GaNiSi in No. 129
functional: DFT (r2SCAN)
crystallographic density D_x: 6.28 g/cm³
decomposition energy (negative if stable): -4 meV/atom
atomisation energy per atom: 4.43 eV atom⁻¹
DOS at the Fermi level: 0.30 per eV per atom

PtAl7F24 in C2/m
functional: r²SCAN0
crystallographic density D_x: 3.74 g/cm³

ScInI6 in Pnnm
functional: DFT (r2SCAN)
crystallographic density D_x: 4.44 g/cm³
decomposition energy (negative if stable): 40 meV/atom
atomisation energy per atom: 2.75 eV atom⁻¹

B3CsMg4N6 in No. 2
functional: DFT (r2SCAN)
crystallographic density D_x: 2.59 g/cm³
decomposition energy (negative if stable): 23 meV/atom
atomisation energy per atom: 4.93 eV atom⁻¹

Sr2HfSe4 in Pbam
functional: r²SCAN+rVV10
crystallographic density D_x: 5.70 g/cm³
decomposition energy (negative if stable): 39 meV/atom
atomisation energy per atom: 5.04 eV atom⁻¹

Ga5Os2Si in No. 1, spin polarisation off
functional: DFT (r2SCAN)
crystallographic density D_x: 9.01 g/cm³
atomisation energy per atom: 4.61 eV atom⁻¹

AlF5Na2 in No. 63
functional: DFT (r2SCAN)
crystallographic density D_x: 2.58 g/cm³
decomposition energy (negative if stable): 39 meV/atom
atomisation energy per atom: 4.71 eV atom⁻¹

Ca3O4Zr4 in No. 164
functional: DFT (r2SCAN)
crystallographic density D_x: 5.14 g/cm³
decomposition energy (negative if stable): 70 meV/atom
atomisation energy per atom: 5.91 eV atom⁻¹
DOS at the Fermi level: 0.33 per eV per atom

O5TaV in No. 15
functional: r²SCAN+U+rVV10
crystallographic density D_x: 5.39 g/cm³
decomposition energy (negative if stable): 16 meV/atom

Ir5La12O36Pu in No. 2
functional: DFT (r2SCAN)
crystallographic density D_x: 7.12 g/cm³
decomposition energy (negative if stable): 22 meV/atom
atomisation energy per atom: 6.09 eV atom⁻¹

CaO4ScTb in No. 19
functional: DFT (r2SCAN)
crystallographic density D_x: 5.43 g/cm³
decomposition energy (negative if stable): 45 meV/atom

β-lithium orthotantalate
functional: DFT (r2SCAN)
crystallographic density D_x: 5.93 g/cm³
decomposition energy (negative if stable): -26 meV/atom
atomisation energy per atom: 5.72 eV atom⁻¹

BaSc8Zr31 in No. 187
functional: DFT (r2SCAN)
crystallographic density D_x: 5.76 g/cm³
decomposition energy (negative if stable): 78 meV/atom
atomisation energy per atom: 5.21 eV atom⁻¹
DOS at the Fermi level: 0.79 per eV per atom

lanthanum monoxide in No. 164
functional: DFT (r2SCAN)
crystallographic density D_x: 7.27 g/cm³
decomposition energy (negative if stable): 42 meV/atom
atomisation energy per atom: 6.41 eV atom⁻¹
DOS at the Fermi level: 0.44 per eV per atom

AuCuGeRh2Zn2 in No. 107
functional: DFT (r2SCAN)
crystallographic density D_x: 11.51 g/cm³
decomposition energy (negative if stable): 60 meV/atom
atomisation energy per atom: 3.91 eV atom⁻¹
DOS at the Fermi level: 0.37 per eV per atom

AgCa7F48Mg16 in No. 12
functional: r²SCAN0
crystallographic density D_x: 3.05 g/cm³

Ca3Ga2P4 in Pnnm
functional: DFT (r2SCAN)
crystallographic density D_x: 3.21 g/cm³
decomposition energy (negative if stable): -7 meV/atom
atomisation energy per atom: 3.89 eV atom⁻¹
measured: Ca3Ga2P4 (monoclinic, C2/c): density 3.174 g/cm³ (single crystal, 200 K, X-ray density)

PbTe3W in No. 62
functional: r²SCAN+rVV10
crystallographic density D_x: 9.19 g/cm³
decomposition energy (negative if stable): 137 meV/atom
atomisation energy per atom: 3.93 eV atom⁻¹
DOS at the Fermi level: 0.37 per eV per atom

LiMo3Re3Te8 in No. 1
functional: r²SCAN+rVV10
crystallographic density D_x: 8.53 g/cm³
decomposition energy (negative if stable): 29 meV/atom
atomisation energy per atom: 4.55 eV atom⁻¹

VO2F in P21/c
functional: r²SCAN+rVV10
crystallographic density D_x: 3.18 g/cm³
atomisation energy per atom: 5.54 eV atom⁻¹

silver indium telluride in No. 33
functional: r²SCAN+rVV10
crystallographic density D_x: 5.91 g/cm³
decomposition energy (negative if stable): 5 meV/atom
atomisation energy per atom: 3.01 eV atom⁻¹
measured: AgInTe2 (I-42d): cohesive energy 2.68 eV per atom (heat of atomization); AgInTe2 (chalcopyrite, I-42d): density 6.12 g/cm³ (X-ray)

Ta2V2WMo2As2 in I4/mmm
functional: r²SCAN+rVV10
crystallographic density D_x: 11.65 g/cm³
atomisation energy per atom: 6.14 eV atom⁻¹
DOS at the Fermi level: 0.50 per eV per atom

fluorite-type magnesium fluoride
functional: DFT (r2SCAN)
crystallographic density D_x: 3.50 g/cm³
decomposition energy (negative if stable): 162 meV/atom
atomisation energy per atom: 4.83 eV atom⁻¹
measured: MgF2 (P42/mnm): cohesive energy 4.91 eV per atom (heats of formation); MgF2 (tetragonal, P42/mnm): density 3.177 g/cm³ (single crystal, 298 K)

AgBa2F2LiTe2 in No. 49
functional: DFT (r2SCAN)
crystallographic density D_x: 5.68 g/cm³
decomposition energy (negative if stable): 24 meV/atom
atomisation energy per atom: 4.25 eV atom⁻¹

ordered W0.5Mo0.5B in No. 109
functional: DFT (LDA)
crystallographic density D_x: 12.47 g/cm³
decomposition energy (negative if stable): -3 meV/atom
DOS at the Fermi level: 0.31 per eV per atom

BaMg3O12P2S in No. 147
functional: r²SCAN+rVV10
crystallographic density D_x: 3.71 g/cm³
atomisation energy per atom: 5.44 eV atom⁻¹

GeO2STh2 in No. 129
functional: DFT (r2SCAN)
crystallographic density D_x: 8.75 g/cm³
decomposition energy (negative if stable): 92 meV/atom
atomisation energy per atom: 6.87 eV atom⁻¹
DOS at the Fermi level: 0.14 per eV per atom

Al2GaTa in No. 119
functional: DFT (r2SCAN)
crystallographic density D_x: 8.16 g/cm³
decomposition energy (negative if stable): 37 meV/atom
atomisation energy per atom: 4.81 eV atom⁻¹
DOS at the Fermi level: 0.15 per eV per atom

Bi3S6Sb in No. 11
functional: r²SCAN+rVV10
crystallographic density D_x: 6.02 g/cm³
decomposition energy (negative if stable): 32 meV/atom
atomisation energy per atom: 3.28 eV atom⁻¹

GeOSc in No. 129
functional: DFT (r2SCAN)
crystallographic density D_x: 4.73 g/cm³
decomposition energy (negative if stable): 88 meV/atom
atomisation energy per atom: 5.84 eV atom⁻¹
DOS at the Fermi level: 0.18 per eV per atom

Cd5Te8Tl2 in No. 119
functional: r²SCAN+rVV10
crystallographic density D_x: 6.24 g/cm³
decomposition energy (negative if stable): 45 meV/atom
atomisation energy per atom: 2.47 eV atom⁻¹

C2Ga2TaTi2 in No. 164
functional: DFT (r2SCAN)
crystallographic density D_x: 7.55 g/cm³
atomisation energy per atom: 6.19 eV atom⁻¹
DOS at the Fermi level: 0.43 per eV per atom